First-principles data

Task: estimate the HSE06 result for a BaCu(SeO3)2(1 0 0) slab in Pmn21, No. 31 (terminated by Se over O, from the bulk band edges).
Answer: electron affinity χ 2.76 eV

Task: estimate the r²SCAN result for the (1 0 0) surface of zirconium nitride fluoride (ZrNF) in P21/c, No. 14 (terminated by F over Zr, from the bulk band edges).
Answer: electron affinity χ 3.23 eV

Task: estimate the HSE06 result for the (1 0 1) surface of arsenic triselenide (As2Se3) in Pnma, No. 62 (terminated by Se over Se, from the bulk band edges).
Answer: electron affinity χ 4.62 eV

Task: estimate the r²SCAN result for the (100) surface of Zn4B6O12Se in I-43m (ending in half a plane of B over 2 Zn, from the bulk band edges).
Answer: electron affinity χ 2.64 eV

Task: estimate the r2SCAN+rVV10 result for an ordered Mg0.25Cd0.75Te(0 1 0) slab in Amm2, No. 38 (terminated by Cd2Te2 over MgCdTe2, from the bulk band edges).
Answer: electron affinity χ 4.17 eV

Task: estimate the r²SCAN result for a Bi2TiO5(1 1 0) slab in Cmc21, No. 36 (terminated by Bi over O, from the bulk band edges).
Answer: electron affinity χ 2.31 eV

Task: estimate the r²SCAN result for a Mg30CdZnO32(1 0 0) slab in P4/mmm, No. 123 (terminated by Mg6CdZnO8 over Mg8O8, from the bulk band edges).
Answer: electron affinity χ 0.33 eV

Q: What does r2SCAN+rVV10 give for a BaSrAuAs(1 1 1) slab in F-43m, No. 216 (terminated by a half-occupied layer of Au over Ba, from the bulk band edges)?
A: The electron affinity χ is 2.26 eV.

Q: What does r²SCAN give for the (121) surface of GdScS3 in Pnma (ending in S over 2 S, S and S, from the bulk band edges)?
A: The electron affinity χ is 4.22 eV.

Task: estimate the r²SCAN result for a layered lithium niobite(10-11) slab (terminated by a half-occupied layer of Li over Nb, from the bulk band edges).
Answer: electron affinity χ 1.71 eV

Q: What does r2SCAN+rVV10 give for a monoclinic MnSb2S4(1 0 -2) slab (terminated by S over S, S and Sb, from the bulk band edges)?
A: The electron affinity χ is 4.18 eV.

Q: What does r²SCAN give for a Na2ZnB6O11(2 0 -1) slab in C2/c, No. 15 (terminated by a half-occupied layer of B over O, from the bulk band edges)?
A: The electron affinity χ is 1.43 eV.

Q: What does r²SCAN give for a Bi2S6O21(1 0 -1) slab in P-1, No. 2 (terminated by O over O (out of S2O2), O, O, S2O (out of S2O2) and 2 O, from the bulk band edges)?
A: The electron affinity χ is 3.93 eV.

Q: What does HSE06 give for the (001) surface of BaLaCuS3 in Pnma (ending in Cu over S, from the bulk band edges)?
A: The electron affinity χ is 3.28 eV.

Task: estimate the HSE06 result for an AgInGa4Te8(0 0 1) slab in C2, No. 5 (terminated by Te over Ga, Te and Te, from the bulk band edges).
Answer: electron affinity χ 4.30 eV

Q: What does r²SCAN give for a BaSi2O2N2(1 0 0) slab in Pbcn, No. 60 (terminated by a half-occupied layer of Ba over O, from the bulk band edges)?
A: The electron affinity χ is -0.95 eV.

Q: What does HSE06 give for the (001) surface of RbSbBrF3 in P-1 (ending in Br over Sb, from the bulk band edges)?
A: The electron affinity χ is 2.44 eV.

Q: What does r²SCAN give for the (203) surface of K6Pb2O5 in P-1 (ending in PbO over K12Pb2O8, from the bulk band edges)?
A: The electron affinity χ is 0.72 eV.

Task: estimate the HSE06 result for a CuZn(OH)3Cl(1 0 -1) slab in P21/m, No. 11 (terminated by Zn over Cl, from the bulk band edges).
Answer: electron affinity χ 3.44 eV

Q: What does r²SCAN give for a monazite-type lanthanum arsenate(0 0 1) slab in P21/c, No. 14 (terminated by O over 2 O, from the bulk band edges)?
A: The electron affinity χ is 2.77 eV.

Q: What does r2SCAN+rVV10 give for a Ca4MgTe5(10-14) slab in R-3m, No. 166 (terminated by Te (out of CaTe) over Ca (out of CaTe), Te (out of CaTe), Ca (out of CaTe) and MgTe, from the bulk band edges)?
A: The electron affinity χ is 3.68 eV.

Q: What does HSE06 give for the (0001) surface of Ge2Sb2Se5 in P-3m1 (ending in Se over Sb, from the bulk band edges)?
A: The electron affinity χ is 4.50 eV.

Q: What does r²SCAN give for a TlScMo2O8(0001) slab in P-3m1, No. 164 (terminated by a half-occupied layer of Tl over O, from the bulk band edges)?
A: The electron affinity χ is 3.55 eV.

Task: estimate the r²SCAN result for a M'-type ytterbium tantalate(0 0 1) slab (terminated by a half-occupied layer of O over O, YbTa, O and 2 O, from the bulk band edges).
Answer: electron affinity χ 6.90 eV